DFT results

Within r²SCAN+rVV10, the reaction O-H* + MoF6 → O-MoF5* + HF on methylated amorphous SiO$_{2}$ with 2.8 Si-CH$_{3}$/nm² and 1.4 OH/nm² (model of SiOCH) (slab cell with a surface area of 1.45 nm²) (remark: not checked against measurements; one patch of a glass that a learned potential made; the slab may have a lower form) is found to have a reaction energy (from the separated reactants to the adsorbed products) of -0.57 eV, a reaction energy (from the separated reactants to the separated products) of -0.21 eV and a desorption energy of the gaseous product of 0.36 eV.